RbCu$_2$VS$_4$ in Ama2, no. 40, applied [100]–[010] shear of +4.5% | MACE-MPA-0 (machine-learned potential) | softest optical mode frequency at q = 0 (negative if unstable): 36.94 cm-1
ScTaP in P4/nmm | MACE-MPA-0 (machine-learned potential) | softest optical mode frequency at q = 0 (negative if unstable): 113.8 cm-1
In$_2$AlBAs$_4$ in Amm2, no. 38 | DFT-LDA | softest optical mode frequency at q = 0 (negative if unstable): 42.43 cm-1
AlGaSb$_2$O$_8$ in P2, no. 3 | r2SCAN meta-GGA | softest optical mode frequency at q = 0 (negative if unstable): 176.5 cm-1 | average high-frequency dielectric constant: 3.953 | directionally averaged long-wavelength refractive index: 1.988